According to rev-vdW-DF2//r²SCAN+rVV10, the reaction Hf(HCOO)3* + HCOOH(g) → Hf(HCOO)4* + H* (on O) at a top Hf atom (originally bonded to 5 O) on uncovered amorphous HfO<sub>2</sub> surface (surface unit cell of 1.19 nm²) (remark: not checked against measurements; a state may be metastable; one patch of a glass that a learned potential made) has a reaction energy of the ligand's uptake of -1.18 eV. At the harmonic transition-state theory on r²SCAN+rVV10//rev-vdW-DF2 level, MoNCl* → MoN* + Cl* on the Mo/N-terminated β-Mo<sub>2</sub>N(001) surface (remark: the same calculation in rev-vdW-DF2 missed its lab check on barriers; the saddle has no imaginary mode on a rigid slab) shows a log10 of the forward rate constant in s⁻¹ (200 °C) of 4.4, a log10 of the forward rate constant in s⁻¹ (300 °C) of 5.8, a log10 of the forward rate constant in s⁻¹ (400 °C) of 6.9 and a log10 of the backward rate constant in s⁻¹ (300 °C, per site at unit coverages) of 11.7. At the r2SCAN level, V_O–F complex near the a-HfO<sub>2</sub>/a-In<sub>2</sub>O<sub>3</sub> interface (distance from interface 1 into the amorphous HfO<sub>2</sub>: 1.0 Å) (remark: one site in one model; a lower structure may be missing; not checked against measurements) shows a binding energy (positive if bound) relative to a free F atom (Fermi level at the VBM of amorphous In2O3) of 4.11 eV, a binding energy (positive if bound) relative to a free F atom (Fermi level at mid-gap of amorphous In2O3) of 4.67 eV and a binding energy (positive if bound) relative to a free F atom (Fermi level at the CBM of amorphous In2O3) of 5.24 eV. According to HSE06, interstitial N in a W(110)/m-HfO<sub>2</sub>(010)/W(110) stack (1.3 angstrom from the electrode's outer atomic plane at interface no. 1, 9.4×10¹³ per square centimetre) (remark: one site in one model; only its sign was checked against measurements) has a shift of the electron barrier (positive if the effective work function rises) of 0.11 eV. According to HISS, N on O's site in amorphous Ga-Zn oxide (Ga:Zn = 2:1) (at an O site originally bonded to Ga at 1.84 Å, Ga at 1.88 Å, Zn at 1.96 Å) (remark: a learned potential made the glass; not checked against measurements, and a related check on crystals missed; one site in one model) has a transition level below conduction band (+1/-1) of 2.01 eV and a transition level above valence band (+1/-1) of 1.78 eV. According to RPBE on r²SCAN+rVV10 geometries, Ta adatom on pristine freestanding monolayer h-BN (remark: the same calculation in r2SCAN+rVV10 missed its lab check) has a binding energy (at its deepest site, against the free atom, positive if bound) of 0.10 eV and an energy relative to the free atom (at the transition state for passing through) of 3.16 eV. According to optB88-vdW//rev-vdW-DF2, TiF<sub>2</sub>* + H* → TiF* + HF* on TiN(100) (N/Ti termination) (remark: the same calculation in rev-vdW-DF2 missed its lab check; freeing the products takes more than this barrier; a reactant or product has no intact minimum) has an activation barrier from the separately adsorbed reactants of 2.61 eV. According to r²SCAN ΔSCF on r²SCAN+rVV10 geometries, an O atom (in OH; bonded to H, and to Si of the surface; one of 2 alike) of reacted H2O2 (split into 2 × OH (on Si)) on Si(111):H with a single H on every topmost Si atom (areal coverage of 0.87 per square nanometer) (remark: other products may be lower) has a core-level O 1s binding energy (from the vacuum level of the adsorbate-free surface, calibrated to one measured line) of 536.64 eV. According to r2SCAN, Si on N's site next to a vacancy of N in β-Si3N4 (P63/m) (on the N site with 3 Si neighbours at a mean 1.73 Å and the N site with 3 Si neighbours at a mean 1.74 Å, net spin 1 μB at charge +3 and 0 μB at charge +2) (remark: the pair isn't bound at some charges; one charge would lose its carrier to a band; from an extrapolated curve; such values missed their lab check) has a relaxation energy (charge +3, from the geometry of charge +2) of 0.56 eV and a Huang Rhys factor (charge +3, from the geometry of charge +2) of 8.9. At the r²SCAN+rVV10 level, an Au atom occupying an In lattice site in zinc-blende indium(III) phosphide (F-43m, no. 216) shows a distance from the Au atom to its nearest neighbour, P (charge 0) of 2.41 Å, a displacement of the Au atom from the lattice site (charge 0) of 0.09 Å, a distance from the Au atom to its nearest neighbour, P (charge -1) of 2.42 Å, a displacement of the Au atom from the lattice site (charge -1) of 0.03 Å, a distance from the Au atom to its nearest neighbour, P (charge -2) of 2.42 Å and a displacement of the Au atom from the lattice site (charge -2) of 0.02 Å. According to RPBE, the (10-12)[1-210] symmetric tilt grain boundary in hcp Ru (elongated normal to the grain boundary at 0 K with transverse dimensions constrained, 32-site bicrystal of least width 2.7 Å, boundaries separated by 13 Å, 450 eV plane-wave cutoff, strain based on the clean bicrystal's length, positive values tensile) (remark: not fully relaxed) has a normal stress (at 18% strain) of 20.8 GPa. According to ωB97M-V//PBE0-D3(BJ), the gas-phase reaction W(OiPr)5 → W(OiPr)4 + OiPr (remark: not checked against measurements) has a bond dissociation enthalpy at 298 K of 324.2 kJ/mol, a Gibbs energy of reaction at 298 K and 1 bar of 268 kJ/mol, a Gibbs energy of reaction at 500 K and 1 bar of 228 kJ/mol and a Gibbs energy of reaction at 700 K and 1 bar of 189 kJ/mol. According to r2SCAN, Ge at the coincidence interface of Cu(111) with N-terminated TiN(111) (one solute atom per 0.66 nm², matched at 4:3 surface cells, rotated by 30°, TiN strained by -2.4% and -2.4%) (remark: this method missed its lab check; an idealized interface, with no sites tried inside the TiN) has a Rice-Wang change in the work of separation per solute atom (negative if embrittling) (solute on the TiN fracture surface) of -1.77 eV and a change in the work of separation per area (solute on the TiN fracture surface) of -0.43 J/m². According to scalar-relativistic r²SCAN, an isolated Si⁰–S⁰ atom pair (lowest electronic state found, head-on collision, vs. center-of-mass energy) (remark: not checked against measurements) has a distance of closest approach (at 1000 eV) of 0.4157 Å and a distance of closest approach (at 3000 eV) of 0.2506 Å. According to PBE0-D3(BJ), the gas-phase reaction GeF3Cl → GeF3 + Cl has a Ge-Cl distance to the leaving ligand in the reactant of 2.082 Å, a total Wiberg-Mayer bond order to the leaving ligand of 0.98, a relaxed force constant of the bond that breaks of 318 N/m, a Bader charge on the leaving ligand in the reactant of -0.48 e and an electronic dissociation energy to unrelaxed fragments of 393 kJ/mol. According to PBEsol, cluster of 3 Pt atoms on Ir(111) (lowest-energy structure found, unreacted with the surface) (remark: the same calculation in r2SCAN+rVV10 missed its lab check; the program warned about an electronic state) has a binding energy per atom against free atoms (positive if bound) of 5.76 eV. At the r2SCAN level, Ru on Re's site at the I2 stacking fault on (0001) in Re (P63/mmc) (remark: not checked against measurements) shows a segregation energy (on the site nearest the fault plane, negative if bound) of 0.151 eV and a segregation energy (on the lowest site near the fault, negative if bound) of -0.019 eV. At the r2SCAN level, vanadium (V, which isn't a vacancy) on Zr's site in ZrO2 (P42/nmc) shows a unpaired electrons (charge +1) of 0.0, a unpaired electrons (charge 0) of 1, a unpaired electrons (charge -1) of 2, a unpaired electrons (charge -2) of 3, a local moment on the V atom (charge 0, in its PAW sphere) of 0.96 μB and a local moment on the V atom (charge -1, in its PAW sphere) of 1.84 μB. According to B2GP-PLYP-D3(BJ)//ωB97X-D3(BJ), the gas-phase dissociation EtCOOH → C2H5 + HOCO (parent molecule: propionic acid) (remark: not checked against measurements) has a bond dissociation energy at 0 K of 3.92 eV. At the r²SCAN ΔSCF level, an O atom (neighbours Ga at 1.84 Å (which has 4 O), Ga at 1.84 Å (4 O), In at 2.50 Å (5 O); 2.35 Å from the defect) at interstitial H (charge -1; as H on metal; nearest metals In at 1.8 Å, In at 1.9 Å, Zn at 2.6 Å, Ga at 2.8 Å and In at 3.4 Å) in low-density amorphous structure of InGaZnO<sub>4</sub> at 5.24 grams per cubic centimetre (remark: not checked against measurements; a learned potential made the glass; usually not the lowest form at this charge; includes a lasting rearrangement of the glass; without the cell's charged background, about 0.2 eV higher per unit of positive charge) shows a core-level O 1s binding-energy shift (relative to its element's mean in the defect-free film) of -0.15 eV. At the transition-state theory with Eckart tunneling on PBE0-D3(BJ)//ωB97X-D3(BJ) level, the insertion SiCl<sub>4</sub>(g) + SiF<sub>2</sub>(g) → SiCl<sub>3</sub>SiClF<sub>2</sub>(g) (remark: the same calculation in ωB97M-V missed its lab check on rates; may be far slower at low pressure) shows a log10 of the rate constant in cm³ molecule⁻¹ s⁻¹ (100 °C, high-pressure limit) of -21.7, a log10 of the rate constant in cm³ molecule⁻¹ s⁻¹ (200 °C, high-pressure limit) of -20.1, a log10 of the rate constant in cm³ molecule⁻¹ s⁻¹ (300 °C, high-pressure limit) of -19.1 and a log10 of the rate constant in cm³ molecule⁻¹ s⁻¹ (400 °C, high-pressure limit) of -18.3. According to optB88-vdW//r²SCAN+rVV10, the reaction MoO2Cl2 → MoOCl2* + O* at a full inhibitor layer of acetylacetone (enol) (bound by Hacac → C5H7O2* + ½ H2; 2.7 per nm²) on pristine W(110) (1.48 nm² surface unit cell) (remark: not checked against measurements) has a reaction energy (from the separated reactants to the adsorbed products) of -2.59 eV. According to B2GP-PLYP-D3(BJ)//ωB97X-D3(BJ), gaseous PtO⁺ (quartet, cation of: platinum monoxide) (remark: the doublet is spin-contaminated, so the true gap may differ much) has an electronic energy of the doublet relative to the quartet of 0.31 eV. At the rev-vdW-DF2 level, SiCl<sub>2</sub>SiCl<sub>3</sub> adsorbed on the silicon-terminated (112) face of tetragonal MoSi<sub>2</sub> already covered with 9.7 oxygen atoms per square nanometer (1.24 nm² surface supercell) (remark: this method missed its lab check on clean surfaces; the surface itself rearranges; the layer rearranges into a lower form than its reference; the layer has a lower arrangement that the search missed; the search may have missed a lower arrangement of the layer; may include a further rebuilding of the surface) shows a formation energy (against HCl(g), SiH4(g) and H2(g)) of -5.16 eV and a change in adsorption energy from the clean surface (positive if weaker) of 0.18 eV.